Relaxed structures from a DFT study of Mn at the coincidence interface of Mo(110) with Ru(0001)

They can include metastable forms and reference structures, such as a clean host or a free molecule. Learned potentials proposed many of the starting structures, and made any amorphous part.

A periodic cell (MnMo89Ru64, net moment 3.2 μB), relaxed in r2SCAN with the first 31 atoms held:
154
Lattice="-5.4571 -7.7175 0 11.8238 -2.5725 0 -0.0549 -0.0776 21.9907" pbc="T T T"
Ru -0.762 -8.306 18.39
Ru -5.352 -7.652 18.4
Ru 6.519 -7.525 18.443
Ru 1.784 -7.045 18.424
Ru 4.373 -6.079 18.427
Ru -0.421 -5.485 18.424
Ru 6.842 -4.699 18.4
Ru 9.372 -3.754 18.443
Ru 4.514 -3.25 18.439
Ru -0.374 -2.723 18.427
Ru 2.247 -1.646 18.439
Ru 4.053 -8.742 18.524
Ru -2.884 -6.584 18.488
Ru 9.046 -6.485 18.524
Ru 7.026 -2.016 18.488
Ru 2.083 -4.283 18.559
Mo -3.232 -7.916 20.695
Mo 2.267 -7.928 20.73
Mo 4.991 -7.882 20.741
Mo 7.729 -7.918 20.704
Mo -0.415 -7.815 20.73
Mo 1.317 -5.367 20.724
Mo 6.768 -5.431 20.709
Mo -1.415 -5.324 20.73
Mo 4.039 -5.251 20.724
Mo 9.545 -5.314 20.741
Mo 0.518 -2.761 20.724
Mo 5.887 -2.788 20.695
Mo 11.262 -2.821 20.709
Mo 3.181 -2.73 20.727
Mo 8.598 -2.744 20.704
Mo 1.404 -9.12 0.949
Mo -2.238 -6.545 0.947
Mo 4.127 -9.126 0.958
Mo 6.855 -9.127 0.952
Mo 5.946 -6.55 0.963
Mo 8.672 -6.551 0.958
Mo 0.499 -6.538 0.98
Mo 3.219 -6.539 0.965
Mo -0.41 -3.972 0.964
Mo 2.316 -3.966 0.97
Mo 5.046 -3.97 0.953
Mo 7.761 -3.98 0.952
Mo 10.493 -3.977 0.965
Mo 1.404 -1.393 0.952
Mo 4.138 -1.389 0.953
Mo -3.137 -7.834 3.185
Mo -0.406 -7.83 3.182
Mo 2.321 -7.834 3.184
Mo 5.047 -7.835 3.185
Mo 7.775 -7.837 3.177
Mo -1.32 -5.259 3.183
Mo 1.414 -5.259 3.188
Mo 4.141 -5.258 3.187
Mo 6.865 -5.264 3.178
Mo 9.595 -5.262 3.184
Mo 0.505 -2.686 3.183
Mo 3.233 -2.684 3.182
Mo 5.957 -2.688 3.185
Mo 8.682 -2.69 3.181
Mo 11.411 -2.693 3.177
Mo 1.423 -9.124 5.417
Mo 4.143 -9.121 5.407
Mo 6.874 -9.123 5.406
Mo 5.964 -6.551 5.414
Mo 8.691 -6.55 5.403
Mo -2.221 -6.549 5.408
Mo 0.511 -6.548 5.412
Mo 3.24 -6.545 5.417
Mo -0.394 -3.977 5.411
Mo 2.329 -3.97 5.424
Mo 5.059 -3.976 5.412
Mo 7.78 -3.974 5.41
Mo 10.512 -3.981 5.404
Mo 1.42 -1.405 5.409
Mo 4.15 -1.4 5.417
Mo -3.121 -7.838 7.641
Mo -0.394 -7.829 7.618
Mo 2.342 -7.834 7.64
Mo 5.059 -7.841 7.633
Mo 7.796 -7.841 7.627
Mo -1.304 -5.255 7.635
Mo 1.433 -5.258 7.636
Mo 4.16 -5.264 7.648
Mo 6.883 -5.271 7.639
Mo 9.607 -5.28 7.606
Mo 3.256 -2.686 7.645
Mo 5.971 -2.689 7.644
Mo 11.427 -2.689 7.616
Mo 0.506 -2.677 7.657
Mo 8.719 -2.708 7.652
Mo 6.863 -9.18 9.844
Mo 0.492 -6.584 9.828
Mn 10.454 -3.996 9.754
Mo 1.451 -9.171 9.864
Mo 4.149 -9.078 9.885
Mo 6.013 -6.663 9.853
Mo -2.275 -6.543 9.862
Mo 3.26 -6.486 9.884
Mo 8.757 -6.499 9.866
Mo -0.325 -3.974 9.875
Mo 2.331 -3.982 9.886
Mo 5.049 -4.004 9.881
Mo 7.76 -3.981 9.853
Mo 1.461 -1.435 9.88
Mo 4.224 -1.318 9.858
Ru 8.07 -7.752 12.018
Ru 8.598 -2.34 12.05
Ru 5.654 -8.851 12.147
Ru 0.806 -8.302 12.144
Ru -3.901 -7.832 12.109
Ru -1.3 -6.814 12.141
Ru 1.141 -5.588 12.053
Ru 3.632 -4.574 12.138
Ru 6.153 -3.356 12.113
Ru 1.247 -2.897 12.12
Ru 3.356 -7.341 12.182
Ru 5.82 -5.997 12.182
Ru 8.378 -4.992 12.15
Ru -1.256 -4.07 12.158
Ru 3.722 -1.915 12.155
Ru -0.86 -1.285 12.164
Ru 6.358 -10.267 14.232
Ru -0.746 -8.262 14.231
Ru 6.553 -7.536 14.242
Ru 1.779 -7.063 14.237
Ru -2.95 -6.581 14.238
Ru -0.465 -5.474 14.23
Ru 9.324 -3.714 14.236
Ru -0.29 -2.757 14.239
Ru 7.031 -2.059 14.248
Ru 2.195 -1.618 14.248
Ru 4.059 -8.733 14.287
Ru 9.031 -6.467 14.282
Ru 4.277 -5.994 14.262
Ru 6.824 -4.798 14.253
Ru 2.036 -4.324 14.264
Ru 4.534 -3.266 14.251
Ru 5.646 -8.839 16.335
Ru 0.863 -8.358 16.331
Ru -3.843 -7.877 16.297
Ru 8.134 -7.752 16.318
Ru -1.368 -6.78 16.328
Ru 5.908 -6.088 16.341
Ru 1.135 -5.604 16.295
Ru 8.417 -5.009 16.338
Ru 3.616 -4.555 16.338
Ru -1.185 -4.065 16.343
Ru 10.916 -3.84 16.338
Ru 6.111 -3.338 16.3
Ru 1.296 -2.916 16.331
Ru 8.607 -2.299 16.32
Ru 3.799 -1.838 16.307
Ru 3.361 -7.284 16.352

A periodic cell (MnMo89Ru64, net moment 2.9 μB), relaxed in r2SCAN with the first 31 atoms held:
154
Lattice="-5.4571 -7.7175 0 11.8238 -2.5725 0 -0.0549 -0.0776 21.9907" pbc="T T T"
Ru -0.762 -8.306 18.39
Ru -5.352 -7.652 18.4
Ru 6.519 -7.525 18.443
Ru 1.784 -7.045 18.424
Ru 4.373 -6.079 18.427
Ru -0.421 -5.485 18.424
Ru 6.842 -4.699 18.4
Ru 9.372 -3.754 18.443
Ru 4.514 -3.25 18.439
Ru -0.374 -2.723 18.427
Ru 2.247 -1.646 18.439
Ru 4.053 -8.742 18.524
Ru -2.884 -6.584 18.488
Ru 9.046 -6.485 18.524
Ru 7.026 -2.016 18.488
Ru 2.083 -4.283 18.559
Mo -3.232 -7.916 20.695
Mo 2.267 -7.928 20.73
Mo 4.991 -7.882 20.741
Mo 7.729 -7.918 20.704
Mo -0.415 -7.815 20.73
Mo 1.317 -5.367 20.724
Mo 6.768 -5.431 20.709
Mo -1.415 -5.324 20.73
Mo 4.039 -5.251 20.724
Mo 9.545 -5.314 20.741
Mo 0.518 -2.761 20.724
Mo 5.887 -2.788 20.695
Mo 11.262 -2.821 20.709
Mo 3.181 -2.73 20.727
Mo 8.598 -2.744 20.704
Mo 1.39 -9.126 0.948
Mo -2.252 -6.551 0.948
Mo 4.113 -9.132 0.958
Mo 6.842 -9.134 0.953
Mo 5.934 -6.558 0.965
Mo 8.659 -6.557 0.958
Mo 0.486 -6.544 0.979
Mo 3.206 -6.545 0.964
Mo -0.423 -3.977 0.964
Mo 2.303 -3.971 0.97
Mo 5.031 -3.976 0.952
Mo 7.748 -3.987 0.953
Mo 10.479 -3.984 0.965
Mo 1.391 -1.399 0.953
Mo 4.125 -1.395 0.953
Mo -3.163 -7.846 3.184
Mo -0.433 -7.842 3.181
Mo 2.295 -7.847 3.183
Mo 5.021 -7.846 3.186
Mo 7.749 -7.849 3.181
Mo -1.347 -5.272 3.183
Mo 1.386 -5.27 3.186
Mo 4.115 -5.269 3.186
Mo 6.839 -5.277 3.176
Mo 9.57 -5.275 3.186
Mo 0.477 -2.697 3.186
Mo 3.207 -2.695 3.185
Mo 5.932 -2.701 3.183
Mo 8.657 -2.703 3.181
Mo 11.386 -2.704 3.176
Mo 1.381 -9.139 5.409
Mo 4.108 -9.14 5.406
Mo 6.84 -9.145 5.417
Mo -2.26 -6.565 5.407
Mo 0.473 -6.561 5.404
Mo 3.2 -6.561 5.416
Mo 5.925 -6.57 5.412
Mo 8.655 -6.566 5.406
Mo -0.433 -3.991 5.416
Mo 2.293 -3.989 5.415
Mo 5.024 -3.994 5.41
Mo 7.739 -3.993 5.416
Mo 10.473 -3.998 5.412
Mo 1.377 -1.415 5.412
Mo 4.112 -1.417 5.412
Mo 2.289 -7.862 7.636
Mo 5.005 -7.86 7.625
Mo 7.745 -7.865 7.631
Mo -0.438 -7.846 7.608
Mo -1.356 -5.286 7.637
Mo 1.378 -5.284 7.631
Mo 4.105 -5.283 7.647
Mo 6.834 -5.298 7.635
Mo 9.563 -5.295 7.623
Mo 0.469 -2.713 7.648
Mo 3.197 -2.714 7.631
Mo 8.649 -2.715 7.631
Mo 11.368 -2.717 7.638
Mo -3.156 -7.877 7.659
Mo 5.904 -2.704 7.66
Mo 6.826 -9.176 9.843
Mo 0.421 -6.642 9.828
Mo 7.717 -4.018 9.844
Mn 4.156 -1.356 9.775
Mo 1.417 -9.216 9.878
Mo 4.108 -9.104 9.869
Mo 5.931 -6.681 9.857
Mo -2.342 -6.562 9.88
Mo 8.688 -6.553 9.866
Mo 3.179 -6.51 9.869
Mo -0.381 -3.999 9.867
Mo 2.297 -3.984 9.89
Mo 5.009 -4.034 9.879
Mo 10.37 -4.033 9.86
Mo 1.346 -1.443 9.88
Ru 8.081 -7.756 12.045
Ru 1.157 -5.588 12.023
Ru 8.632 -2.356 12.047
Ru 0.814 -8.287 12.134
Ru -3.866 -7.842 12.104
Ru -1.272 -6.808 12.135
Ru 3.65 -4.572 12.131
Ru 6.162 -3.355 12.102
Ru 1.283 -2.901 12.129
Ru 3.776 -1.879 12.136
Ru 5.664 -8.859 12.158
Ru 3.402 -7.335 12.166
Ru 5.868 -5.99 12.186
Ru 8.393 -5.003 12.159
Ru -1.24 -4.049 12.162
Ru -0.794 -1.277 12.189
Ru -0.73 -8.259 14.226
Ru 6.563 -7.538 14.248
Ru 1.803 -7.067 14.226
Ru -2.937 -6.58 14.244
Ru -0.452 -5.471 14.226
Ru 9.34 -3.715 14.249
Ru 4.538 -3.253 14.234
Ru 7.046 -2.063 14.244
Ru 2.231 -1.623 14.233
Ru 6.384 -10.255 14.26
Ru 4.069 -8.737 14.286
Ru 9.043 -6.466 14.285
Ru 4.299 -5.99 14.258
Ru 6.839 -4.79 14.258
Ru 2.046 -4.334 14.26
Ru -0.267 -2.76 14.258
Ru 5.648 -8.835 16.343
Ru 0.873 -8.356 16.326
Ru -3.826 -7.884 16.299
Ru 8.142 -7.752 16.323
Ru -1.356 -6.779 16.325
Ru 5.916 -6.084 16.339
Ru 1.143 -5.61 16.29
Ru 8.424 -5.011 16.343
Ru 3.626 -4.552 16.331
Ru -1.177 -4.069 16.35
Ru 6.113 -3.336 16.297
Ru 1.313 -2.916 16.331
Ru 8.613 -2.298 16.324
Ru 3.81 -1.837 16.309
Ru -0.897 -1.268 16.339
Ru 3.368 -7.283 16.35

A periodic cell (MnMo89Ru64, net moment 2.8 μB), relaxed in r2SCAN with the first 31 atoms held:
154
Lattice="-5.4571 -7.7175 0 11.8238 -2.5725 0 -0.0549 -0.0776 21.9907" pbc="T T T"
Ru -0.762 -8.306 18.39
Ru -5.352 -7.652 18.4
Ru 6.519 -7.525 18.443
Ru 1.784 -7.045 18.424
Ru 4.373 -6.079 18.427
Ru -0.421 -5.485 18.424
Ru 6.842 -4.699 18.4
Ru 9.372 -3.754 18.443
Ru 4.514 -3.25 18.439
Ru -0.374 -2.723 18.427
Ru 2.247 -1.646 18.439
Ru 4.053 -8.742 18.524
Ru -2.884 -6.584 18.488
Ru 9.046 -6.485 18.524
Ru 7.026 -2.016 18.488
Ru 2.083 -4.283 18.559
Mo -3.232 -7.916 20.695
Mo 2.267 -7.928 20.73
Mo 4.991 -7.882 20.741
Mo 7.729 -7.918 20.704
Mo -0.415 -7.815 20.73
Mo 1.317 -5.367 20.724
Mo 6.768 -5.431 20.709
Mo -1.415 -5.324 20.73
Mo 4.039 -5.251 20.724
Mo 9.545 -5.314 20.741
Mo 0.518 -2.761 20.724
Mo 5.887 -2.788 20.695
Mo 11.262 -2.821 20.709
Mo 3.181 -2.73 20.727
Mo 8.598 -2.744 20.704
Mo -2.245 -6.537 0.949
Mo 1.399 -9.113 0.95
Mo 4.122 -9.119 0.959
Mo 6.85 -9.121 0.954
Mo 0.494 -6.531 0.981
Mo 3.213 -6.531 0.965
Mo 5.944 -6.545 0.966
Mo 8.668 -6.543 0.958
Mo -0.412 -3.966 0.964
Mo 2.311 -3.958 0.971
Mo 5.04 -3.964 0.953
Mo 7.755 -3.972 0.952
Mo 10.487 -3.971 0.966
Mo 1.399 -1.386 0.954
Mo 4.133 -1.383 0.952
Mo -3.144 -7.823 3.187
Mo -0.417 -7.816 3.182
Mo 2.313 -7.821 3.185
Mo 5.036 -7.821 3.185
Mo 7.766 -7.825 3.185
Mo 6.857 -5.252 3.179
Mo -1.33 -5.245 3.184
Mo 1.404 -5.245 3.191
Mo 4.132 -5.245 3.185
Mo 9.588 -5.249 3.182
Mo 0.494 -2.671 3.187
Mo 3.223 -2.67 3.185
Mo 5.946 -2.674 3.186
Mo 8.675 -2.679 3.182
Mo 11.404 -2.677 3.18
Mo 1.402 -9.101 5.407
Mo 4.134 -9.101 5.409
Mo 6.86 -9.106 5.407
Mo -2.233 -6.532 5.413
Mo 0.495 -6.527 5.412
Mo 3.228 -6.527 5.423
Mo 5.949 -6.53 5.413
Mo 8.682 -6.53 5.407
Mo -0.41 -3.953 5.417
Mo 2.319 -3.953 5.419
Mo 5.044 -3.957 5.413
Mo 7.767 -3.957 5.409
Mo 10.496 -3.962 5.41
Mo 1.405 -1.382 5.415
Mo 4.132 -1.378 5.428
Mo -0.407 -7.809 7.618
Mo 2.319 -7.808 7.634
Mo 5.062 -7.825 7.641
Mo 7.784 -7.802 7.618
Mo -1.32 -5.23 7.637
Mo 1.41 -5.228 7.64
Mo 4.139 -5.237 7.648
Mo 6.866 -5.247 7.635
Mo 9.596 -5.235 7.624
Mo 0.503 -2.662 7.647
Mo 3.233 -2.66 7.65
Mo 5.956 -2.669 7.648
Mo 8.674 -2.661 7.623
Mo 11.406 -2.674 7.636
Mo -3.162 -7.795 7.666
Mn 6.895 -9.137 9.847
Mo 0.473 -6.558 9.832
Mo 7.771 -3.962 9.838
Mo 10.43 -3.919 9.846
Mo 1.428 -9.149 9.873
Mo 4.128 -9.048 9.856
Mo 5.984 -6.63 9.853
Mo -2.257 -6.518 9.863
Mo 3.242 -6.469 9.871
Mo 8.717 -6.508 9.861
Mo 2.318 -3.962 9.896
Mo 5.032 -3.979 9.886
Mo -0.359 -3.908 9.875
Mo 1.413 -1.423 9.894
Mo 4.188 -1.285 9.853
Ru 8.078 -7.766 12.015
Ru 1.153 -5.592 12.044
Ru 8.631 -2.365 12.029
Ru 5.655 -8.874 12.109
Ru -3.886 -7.839 12.086
Ru -1.303 -6.827 12.148
Ru 3.64 -4.591 12.139
Ru 6.174 -3.367 12.102
Ru 1.268 -2.923 12.144
Ru 3.738 -1.934 12.148
Ru 0.807 -8.315 12.15
Ru 3.37 -7.355 12.165
Ru 5.841 -6.016 12.184
Ru 8.373 -5.008 12.154
Ru -1.247 -4.097 12.161
Ru -0.814 -1.324 12.195
Ru 6.377 -10.262 14.24
Ru -0.739 -8.275 14.234
Ru 6.553 -7.557 14.236
Ru 1.79 -7.072 14.231
Ru -2.946 -6.593 14.241
Ru -0.451 -5.488 14.233
Ru 9.332 -3.726 14.242
Ru 7.043 -2.068 14.242
Ru 2.204 -1.62 14.242
Ru 4.078 -8.748 14.267
Ru 9.032 -6.479 14.27
Ru 4.287 -6.004 14.262
Ru 6.83 -4.802 14.255
Ru 2.047 -4.335 14.272
Ru 4.545 -3.278 14.252
Ru -0.277 -2.783 14.262
Ru 5.647 -8.844 16.337
Ru 0.869 -8.364 16.33
Ru -3.836 -7.883 16.3
Ru 8.136 -7.757 16.315
Ru 3.367 -7.295 16.347
Ru -1.364 -6.787 16.326
Ru 5.913 -6.096 16.335
Ru 1.142 -5.613 16.297
Ru 8.421 -5.02 16.34
Ru 3.623 -4.562 16.34
Ru -1.187 -4.076 16.349
Ru 10.921 -3.845 16.334
Ru 6.118 -3.341 16.302
Ru 1.305 -2.922 16.337
Ru 8.615 -2.302 16.315
Ru 3.803 -1.844 16.306

A periodic cell (MnMo89Ru64, net moment 3.2 μB), relaxed in r2SCAN with the first 31 atoms held:
154
Lattice="-5.4571 -7.7175 0 11.8238 -2.5725 0 -0.0549 -0.0776 21.9907" pbc="T T T"
Ru -0.762 -8.306 18.39
Ru -5.352 -7.652 18.4
Ru 6.519 -7.525 18.443
Ru 1.784 -7.045 18.424
Ru 4.373 -6.079 18.427
Ru -0.421 -5.485 18.424
Ru 6.842 -4.699 18.4
Ru 9.372 -3.754 18.443
Ru 4.514 -3.25 18.439
Ru -0.374 -2.723 18.427
Ru 2.247 -1.646 18.439
Ru 4.053 -8.742 18.524
Ru -2.884 -6.584 18.488
Ru 9.046 -6.485 18.524
Ru 7.026 -2.016 18.488
Ru 2.083 -4.283 18.559
Mo -3.232 -7.916 20.695
Mo 2.267 -7.928 20.73
Mo 4.991 -7.882 20.741
Mo 7.729 -7.918 20.704
Mo -0.415 -7.815 20.73
Mo 1.317 -5.367 20.724
Mo 6.768 -5.431 20.709
Mo -1.415 -5.324 20.73
Mo 4.039 -5.251 20.724
Mo 9.545 -5.314 20.741
Mo 0.518 -2.761 20.724
Mo 5.887 -2.788 20.695
Mo 11.262 -2.821 20.709
Mo 3.181 -2.73 20.727
Mo 8.598 -2.744 20.704
Mo 1.395 -9.119 0.949
Mo -2.248 -6.544 0.949
Mo 4.118 -9.125 0.958
Mo 6.847 -9.127 0.953
Mo 5.939 -6.551 0.966
Mo 8.664 -6.55 0.958
Mo 0.49 -6.538 0.982
Mo 3.21 -6.538 0.965
Mo -0.418 -3.972 0.965
Mo 2.307 -3.965 0.97
Mo 5.037 -3.971 0.951
Mo 7.752 -3.98 0.953
Mo 10.485 -3.977 0.966
Mo 1.394 -1.392 0.952
Mo 4.129 -1.39 0.952
Mo -3.151 -7.834 3.186
Mo -0.422 -7.827 3.182
Mo 2.306 -7.834 3.183
Mo 5.029 -7.834 3.185
Mo 7.759 -7.837 3.181
Mo -1.338 -5.258 3.182
Mo 1.396 -5.257 3.192
Mo 4.123 -5.256 3.187
Mo 6.848 -5.264 3.179
Mo 9.58 -5.263 3.184
Mo 0.488 -2.685 3.189
Mo 3.217 -2.681 3.18
Mo 5.94 -2.685 3.186
Mo 8.667 -2.69 3.181
Mo 11.395 -2.691 3.178
Mo 1.395 -9.12 5.41
Mo 4.117 -9.116 5.415
Mo 6.851 -9.124 5.407
Mo 8.675 -6.551 5.414
Mo -2.243 -6.546 5.411
Mo 0.485 -6.545 5.409
Mo 3.214 -6.544 5.417
Mo 5.939 -6.549 5.41
Mo -0.422 -3.971 5.415
Mo 2.307 -3.97 5.421
Mo 5.032 -3.973 5.414
Mo 7.757 -3.976 5.407
Mo 10.488 -3.978 5.412
Mo 1.394 -1.401 5.413
Mo 4.122 -1.402 5.413
Mo -3.153 -7.833 7.644
Mo -0.421 -7.834 7.613
Mo 5.033 -7.838 7.622
Mo 7.759 -7.838 7.626
Mo 4.128 -5.257 7.649
Mo 6.847 -5.268 7.632
Mo 9.576 -5.264 7.62
Mo 1.404 -5.244 7.635
Mo 0.489 -2.684 7.65
Mo 5.943 -2.685 7.644
Mo 8.666 -2.691 7.627
Mo 11.393 -2.696 7.634
Mo 2.29 -7.813 7.659
Mo -1.311 -5.267 7.66
Mo 3.224 -2.673 7.651
Mo 6.841 -9.15 9.844
Mn 0.447 -6.602 9.832
Mo 7.737 -3.994 9.842
Mo 1.43 -9.199 9.87
Mo 4.126 -9.075 9.865
Mo 5.964 -6.646 9.857
Mo -2.331 -6.542 9.865
Mo 3.241 -6.485 9.861
Mo 8.71 -6.526 9.864
Mo 2.295 -3.99 9.885
Mo 5.011 -3.981 9.886
Mo 10.391 -3.992 9.857
Mo -0.376 -3.932 9.861
Mo 1.396 -1.425 9.888
Mo 4.211 -1.274 9.858
Ru 8.08 -7.763 12.03
Ru 8.627 -2.361 12.031
Ru 0.823 -8.311 12.124
Ru -3.885 -7.841 12.115
Ru -1.295 -6.811 12.123
Ru 1.156 -5.589 12.055
Ru 3.637 -4.593 12.131
Ru 6.171 -3.375 12.112
Ru 1.269 -2.92 12.129
Ru 5.665 -8.873 12.157
Ru 3.378 -7.343 12.165
Ru 5.855 -6.001 12.188
Ru 8.38 -5.008 12.156
Ru -1.238 -4.078 12.162
Ru 3.749 -1.919 12.152
Ru -0.798 -1.293 12.189
Ru -0.732 -8.263 14.219
Ru 6.56 -7.545 14.244
Ru 1.791 -7.073 14.225
Ru -2.934 -6.587 14.234
Ru -0.452 -5.485 14.224
Ru 9.336 -3.72 14.244
Ru 4.541 -3.275 14.249
Ru 7.039 -2.064 14.234
Ru 2.21 -1.627 14.249
Ru 6.378 -10.263 14.262
Ru 4.067 -8.742 14.282
Ru 9.04 -6.469 14.281
Ru 4.294 -6 14.259
Ru 6.836 -4.8 14.261
Ru 2.041 -4.341 14.252
Ru -0.274 -2.769 14.259
Ru 5.646 -8.839 16.342
Ru 0.868 -8.36 16.326
Ru -3.828 -7.882 16.301
Ru 8.14 -7.757 16.318
Ru 3.365 -7.288 16.345
Ru -1.358 -6.786 16.325
Ru 5.914 -6.091 16.342
Ru 1.141 -5.612 16.292
Ru 8.423 -5.015 16.342
Ru 3.62 -4.559 16.333
Ru -1.18 -4.073 16.345
Ru 10.922 -3.844 16.342
Ru 6.116 -3.338 16.299
Ru 1.309 -2.925 16.332
Ru 8.61 -2.302 16.319
Ru 3.809 -1.839 16.304

A periodic cell (MnMo89Ru64, net moment 2.9 μB), relaxed in r2SCAN with the first 31 atoms held:
154
Lattice="-5.4571 -7.7175 0 11.8238 -2.5725 0 -0.0549 -0.0776 21.9907" pbc="T T T"
Ru -0.762 -8.306 18.39
Ru -5.352 -7.652 18.4
Ru 6.519 -7.525 18.443
Ru 1.784 -7.045 18.424
Ru 4.373 -6.079 18.427
Ru -0.421 -5.485 18.424
Ru 6.842 -4.699 18.4
Ru 9.372 -3.754 18.443
Ru 4.514 -3.25 18.439
Ru -0.374 -2.723 18.427
Ru 2.247 -1.646 18.439
Ru 4.053 -8.742 18.524
Ru -2.884 -6.584 18.488
Ru 9.046 -6.485 18.524
Ru 7.026 -2.016 18.488
Ru 2.083 -4.283 18.559
Mo -3.232 -7.916 20.695
Mo 2.267 -7.928 20.73
Mo 4.991 -7.882 20.741
Mo 7.729 -7.918 20.704
Mo -0.415 -7.815 20.73
Mo 1.317 -5.367 20.724
Mo 6.768 -5.431 20.709
Mo -1.415 -5.324 20.73
Mo 4.039 -5.251 20.724
Mo 9.545 -5.314 20.741
Mo 0.518 -2.761 20.724
Mo 5.887 -2.788 20.695
Mo 11.262 -2.821 20.709
Mo 3.181 -2.73 20.727
Mo 8.598 -2.744 20.704
Mo 1.395 -9.123 0.948
Mo -2.249 -6.547 0.95
Mo 4.118 -9.129 0.959
Mo 6.846 -9.131 0.953
Mo 5.939 -6.555 0.965
Mo 8.664 -6.554 0.959
Mo 0.489 -6.541 0.98
Mo 3.21 -6.541 0.966
Mo -0.418 -3.974 0.965
Mo 2.308 -3.969 0.969
Mo 5.036 -3.972 0.953
Mo 7.752 -3.985 0.953
Mo 10.482 -3.979 0.963
Mo 1.395 -1.397 0.953
Mo 4.128 -1.392 0.952
Mo -3.154 -7.84 3.187
Mo -0.423 -7.836 3.18
Mo 2.303 -7.84 3.183
Mo 5.029 -7.841 3.185
Mo 7.756 -7.843 3.182
Mo -1.339 -5.267 3.185
Mo 1.394 -5.263 3.189
Mo 4.125 -5.264 3.186
Mo 6.847 -5.271 3.177
Mo 9.579 -5.27 3.185
Mo 0.484 -2.691 3.182
Mo 3.214 -2.689 3.185
Mo 5.939 -2.694 3.184
Mo 8.665 -2.698 3.183
Mo 11.395 -2.699 3.178
Mo 1.39 -9.129 5.413
Mo 4.123 -9.131 5.404
Mo 6.849 -9.132 5.413
Mo -2.245 -6.558 5.404
Mo 0.485 -6.557 5.41
Mo 3.214 -6.553 5.413
Mo 5.943 -6.563 5.42
Mo 8.665 -6.558 5.409
Mo -0.422 -3.981 5.414
Mo 2.305 -3.979 5.419
Mo 5.033 -3.985 5.411
Mo 7.755 -3.986 5.408
Mo 10.487 -3.99 5.415
Mo 1.39 -1.41 5.412
Mo 4.126 -1.411 5.417
Mo -3.158 -7.867 7.633
Mo -0.437 -7.83 7.625
Mo 2.314 -7.847 7.63
Mo 5.023 -7.849 7.623
Mo -1.337 -5.264 7.63
Mo 1.402 -5.267 7.629
Mo 4.123 -5.269 7.648
Mo 6.847 -5.285 7.636
Mo 9.574 -5.281 7.622
Mo 3.22 -2.693 7.644
Mo 5.941 -2.704 7.642
Mo 8.666 -2.707 7.632
Mo 11.386 -2.709 7.638
Mo 7.786 -7.875 7.653
Mo 0.485 -2.702 7.651
Mo 6.816 -9.168 9.843
Mo 0.474 -6.601 9.81
Mo 7.737 -3.999 9.848
Mo 1.406 -9.181 9.856
Mo 4.126 -9.097 9.868
Mo 5.965 -6.669 9.851
Mn -2.338 -6.533 9.852
Mo 3.21 -6.499 9.876
Mo 8.694 -6.518 9.875
Mo -0.388 -4.002 9.865
Mo 2.292 -3.991 9.89
Mo 5.006 -3.997 9.883
Mo 10.392 -4.025 9.858
Mo 1.402 -1.425 9.878
Mo 4.198 -1.32 9.851
Ru 8.08 -7.768 12.02
Ru 1.15 -5.595 12.03
Ru 8.626 -2.362 12.032
Ru 0.808 -8.293 12.134
Ru -3.866 -7.816 12.093
Ru -1.298 -6.801 12.123
Ru 3.646 -4.583 12.131
Ru 6.167 -3.358 12.108
Ru 1.269 -2.908 12.134
Ru 5.666 -8.864 12.159
Ru 3.387 -7.344 12.169
Ru 5.859 -5.991 12.18
Ru 8.392 -4.995 12.166
Ru -1.244 -4.055 12.165
Ru 3.744 -1.913 12.151
Ru -0.805 -1.278 12.193
Ru -0.739 -8.253 14.216
Ru 6.565 -7.536 14.241
Ru 1.796 -7.066 14.226
Ru -2.935 -6.58 14.239
Ru -0.455 -5.481 14.214
Ru 9.339 -3.713 14.25
Ru 4.544 -3.267 14.249
Ru 7.042 -2.058 14.24
Ru 2.209 -1.616 14.248
Ru 6.386 -10.256 14.26
Ru 4.068 -8.739 14.286
Ru 9.039 -6.465 14.286
Ru 4.295 -5.994 14.257
Ru 6.836 -4.791 14.258
Ru 2.046 -4.331 14.26
Ru -0.271 -2.763 14.258
Ru 5.648 -8.835 16.34
Ru 0.868 -8.357 16.326
Ru -3.828 -7.877 16.302
Ru 8.142 -7.753 16.319
Ru 3.367 -7.284 16.35
Ru -1.359 -6.779 16.326
Ru 5.914 -6.087 16.34
Ru 1.138 -5.608 16.287
Ru 8.422 -5.011 16.343
Ru 3.622 -4.556 16.335
Ru -1.178 -4.069 16.345
Ru 10.926 -3.841 16.342
Ru 6.117 -3.335 16.3
Ru 1.309 -2.92 16.335
Ru 8.611 -2.298 16.322
Ru 3.809 -1.836 16.302
